DFT results

Formula; Space group; Case; Theory; Remark; Result
Nb substituting for one Sc atom at a depth of 4.9 Å in Al/Sc-terminated Al3Sc(111); -; -; r2SCAN+rVV10 on rescaled rev-vdW-DF2 geometries; the same calculation in rev-vdW-DF2 missed its lab check on pure metals; reaction energy ΔE for host + Nb(s) → Nb-substituted host + Sc(s) 0.47 eV
clean (111) surface of platinum; -; one impact of a neutral 4 eV Xe atom, incidence angle 45° from the surface normal, impact parameters 1.31 and 1.61 Å to two top-layer Pt atoms, slab at 0 K, depth measured from the topmost host atom, positive inward; r2SCAN molecular dynamics; one trajectory, not a mean; potential energy gain after 449 fs 0.63 eV
gas-phase reaction LaCp3(NCMe) → LaCp3 + MeCN; -; NCMe: acetonitrile; ωB97M(2)//PBE0-D3(BJ); not checked against measurements; bond-breaking enthalpy at 298 K 68.7 kJ mol⁻¹
gaseous RuClBr2; -; name: dibromochlororuthenium; ωB97M-V without VV10//ωB97X-D3(BJ); -; μ 0.38 D
inward diffusive transport of O at the mixed Ni–Si termination of NiSi(111); -; axes b < a < c, the most weakly bound atom of an adsorbed layer of 10.4 O atoms/nm² (8 per cell), with the others left on the surface, from its most stable site on the surface to that up to 2.15 Å deep; r2SCAN+rVV10 on rescaled rev-vdW-DF2 geometries; "not checked against measurements; the layer reconstructs the surface, and other reconstructions may be lower; the saddle leads to a state with another adatom moved"; overall activation energy (no ZPE) 1.38 eV
gaseous AlH(OMe)2; -; name: hydridodimethoxoaluminium; CCSD(T)//ωB97X-D3(BJ); not checked against measurements; "vertical ionisation energy (VIE) 10.59 eV; IE_ad 9.90 eV"
otherwise clean Si0.25Ge0.75(001)-(2×1) strained to the Si lattice constant (−3.0%); -; reaction H* + H* → H2(g) (recombinative desorption) at the two atoms of one dimer (Si-H and Si-H), 2.36 nm² slab cell; HSE06-D3(BJ)//r2SCAN+rVV10; "not checked against measurements; one random arrangement of the alloy"; "ΔE_rxn (separated products) 1.95 eV; energy of reaction to the adsorbed products (desorption not included) 1.85 eV; product desorption energy 0.09 eV"
Rh; Fm-3m; free-standing (110) slab, 1.35 nm thick,, 10 ML, T = 300 K, I ∥ [1-10]; PBEsol on rescaled r2SCAN geometries; "not checked against measurements; functionals differ widely on its moments"; "ballistic-limit G/W (chemical potential shift Δμ = -0.2 eV) 30.3 G₀/nm; ballistic-limit G/W (chemical potential shift Δμ = -0.1 eV) 30.1 G₀/nm; ballistic-limit G/W (chemical potential shift Δμ = +0.1 eV) 28.8 G₀/nm; ballistic-limit G/W (chemical potential shift Δμ = +0.2 eV) 30.6 G₀/nm"
clean Si(001)-2×1; -; band of the Ge-H stretch of GeH bonded to three Si (one mode per cell) at the reacting site after the step AsH3(g) → AsH2* + H* (at neighbouring atoms of two dimers in one row (bare Si and bare Ge)), 2.4 nm² cell; DFT (PBEsol); "not checked against measurements; the product may have lower forms"; IR intensity per cell with the field normal to the surface 8.8 km/mol
vacancy-compensated Mg-doped Pca2₁ Hf0.5Zr0.5O2, Mg on 3.12% of cation sites and vacancies on 1.56% of O sites; -; Zr16Hf15MgO63 SQS (one configuration), (001) film strained biaxially by -3%, collective polarization reversal with role reversal of polar and spacer layers; r2SCAN+rVV10; not checked against measurements; "polarization reversal barrier 68.2 meV per formula unit; energy of the polarization-reversed state with respect to the starting state, for a fixed dopant arrangement 28.6 meV per formula unit; switched charge density along c divided by two (Ps) 59.6 μC/cm²"
gaseous In(acac); -; name: (acetylacetonato)indium; CCSD(T)//ωB97X-D3(BJ); not checked against measurements; "vertical ionisation energy (VIE) 8.51 eV; IE_ad 7.89 eV"
polar orthorhombic ZrO2 (space group 29) with a cation-site Ti fraction of 18.8%; -; fully relaxed, one Zr26Ti6O64 SQS, uniform switching through the tetragonal P4_2/nmc structure; DFT (PBEsol); "the same calculation in r2SCAN+rVV10 missed its lab check; real films switch at far lower fields"; "intrinsic coercive field from the maximum slope of the switching path, forward 8.5 MV/cm; intrinsic coercive field from max. dE/dP along the path, backward switching 8.0 MV/cm"